O vacancy with added F near the amorphous SiO2/amorphous InGaZnO4 interface, 1.2 Å into the a-InGaZnO4 from interface 2 / HSE06 hybrid DFT (remark: one site in one model; includes a wider rearrangement of the stack; a lower structure may be missing; not checked against measurements) / binding energy (positive if bound) relative to interstitial F 5.1 Å into the amorphous InGaZnO4 (Fermi level at the VBM of amorphous InGaZnO4) 2.47 eV / binding energy (positive if bound) relative to interstitial F 5.1 Å into the amorphous InGaZnO4 (Fermi level at mid-gap of amorphous InGaZnO4) 2.47 eV
4H-silicon carbide (P63mc), W(C), 4H phase, 1×10²⁰ cm⁻³ of off-center W_C(h) in the +2 charge state, akin to a vacancy-interstitial complex, without electron-phonon scattering, orientationally averaged / HSE06 (partly with r²SCAN force constants) + T-matrix and Boltzmann transport (remark: the same calculation in r2SCAN missed its lab check on dopants that give free carriers; the defect's scattering is probably a little low; from a small supercell, whose images affect the defect strongly) / lattice thermal conductivity at 300 K (free paths limited by boundaries to 20 nm) 20.0 W/(m K) / lattice thermal conductivity at 300 K (free paths limited by boundaries to 100 nm) 33.6 W/(m K) / lattice thermal conductivity at 300 K (free paths limited by boundaries to 1000 nm) 44.7 W/(m K)
m-zirconium oxide, H(i)-La(Zr) pair, charge +1, spin 1/2, about C1 symmetry, nucleus: O with 1 O at 2.10 Å and 4 Zr at 2.22 to 2.45 Å, 2.1 Å from the atom with the most spin / DD-PBE0 on HSE06 geometries (remark: a lower, rearranged state exists) / isotropic ¹⁷O hyperfine coupling a -69.2 MHz / axial ¹⁷O hyperfine coupling b (A∥ = a + 2b) -72.2 MHz / quadrupole coupling eQVzz/h of ¹⁷O -7.08 MHz / net spin on the atom (in its Voronoi cell) 0.448 electrons
hydroxylated monoclinic HfO2(001), with 7.6 bridging OH per nm², surface O atom (bonded to Hf, and to Hf of the adsorbate; 0.7 Å above the adsorbate-free surface's top heavy atom) beside the adsorbed product of the step O-H* + (O)2HfCl2* → (O)3HfCl* + HCl (earlier: HfCl4 binds at O-H and loses Cl as HCl, then the grafted group loses Cl as HCl to another O-H), coverage 0.95 per nm² / HSE06 ΔSCF on r²SCAN+rVV10 geometries (remark: its lab check passed, but had no case like this; the product may have lower forms) / core-level O 1s binding energy (from the vacuum level of the adsorbate-free surface, calibrated to one measured line) 534.43 eV / core-level O 1s binding-energy shift (relative to the substrate's own line) -0.88 eV
product-side complex on the gas-phase ligand-exchange pathway from BHBr2 + AlH3 to BH2Br + AlH2Br, multiplicity: singlet / PW6B95-D3(BJ)//ωB97X-D3(BJ) (remark: not checked against measurements) / enthalpy at 298 K relative to the separated reactants -235.6 kJ/mol
P GB diffusion in fcc Rh (along the Σ7 (321)[-111] symmetric tilt GB) / RPBE (remark: the same calculation in r2SCAN missed its lab check) / energy of the substitutional P above the most stable state of P there 0.10 eV / energy of the pair of substitutional P and a vacancy on Rh sites above the most stable state of P there 0.76 eV / energy of the P interstitial or interstitialcy above the most stable state of P there 0.00 eV
nickel trialuminide (NiAl3) (Pnma), cementite structure with lattice parameters c < a < b, uniaxial tensile stress in the [001] direction, transverse stresses relaxed / r2SCAN meta-GGA / distance between the Ni-Al neighbours that the load stretches most (at 12.5% tensile strain) 3.160 Å / distance between the Ni-Al neighbours that the load stretches most (at 13.8% tensile strain) 3.221 Å / distance between the Ni-Al neighbours that the load stretches most (at 15% tensile strain) 3.284 Å / distance between the Ni-Al neighbours that the load stretches most (at 16.2% tensile strain) 3.353 Å / distance between the Ni-Al neighbours that the load stretches most (at 17.5% tensile strain) 3.416 Å
wurtzite aluminum nitride (P63mc), Hf(Al), charge 0, spin 1/2, about Cs symmetry, nucleus: Al with 4 N at 1.87 to 1.90 Å, 5.27 Å from the atom with the most spin / DD-PBE0 on HSE06 geometries (remark: the isotropic part lacks core polarization) / isotropic ²⁷Al hyperfine coupling a 17.5 MHz / axial ²⁷Al hyperfine coupling b (A∥ = a + 2b) 0.94 MHz
a bilayer of GaSe-type Ga2SSe (S-Ga-Ga-Se from the bottom) on GaSe sliding from AbbA BaaB to AbbA CbbC stacking, sites lettered from the bottom, anions in capitals, strained to a common lattice / r²SCAN+rVV10 (remark: not checked against measurements) / interlayer binding energy (in AbbA BaaB stacking) 14.89 meV/Å² / sliding barrier (out of AbbA BaaB stacking) 14.61 meV per unit cell / sliding barrier per area (out of AbbA BaaB stacking) 1.228 meV/Å² / sliding barrier (out of AbbA CbbC stacking) 13.18 meV per unit cell
ditantalum nitride (Ta2N) (P-3m1), free-standing 1.24 nm thick (10-10) film, 14-layer slab, Ta-terminated on both sides, outermost Ta–Ta interlayer spacing 0.89 Å before relaxation / r2SCAN meta-GGA (remark: magnetic here, unlike the bulk, perhaps spuriously; functionals differ widely on its moments) / density of states at the Fermi level 0.530 states/(eV atom)
the reaction Hf(CH3O)(CH3)* → Hf(CH3O)* + CH3* on Si-terminated HfSi(210) (axes b < c < a) / rev-vdW-DF2 / Hf-C distance in the transition state (breaking bond) 3.95 Å / magnitude of the transition state's imaginary frequency (rigid slab) 126 cm-1 / net Bader charge on the adsorbate in the transition state -0.28 e / zero-point correction to the forward barrier -0.01 eV
nitrided Si(001)/SiO2 stack, N atom (bonded to 3 Si at 1.73 to 1.83 Å; 3.2 Å from the defect's centre; 0.3 Å into the amorphous SiO2 from the interface) at a Si dangling bond (backed by three Si) with N in place of the Si (charge 0; 1.8 Å into the Si from the interface) in a stack / HSE06 ΔSCF (remark: atoms' shifts narrowly missed their lab check; one small model of the interface) / core-level N 1s binding energy (from the valence band maximum of Si, calibrated to one measured line) 397.54 eV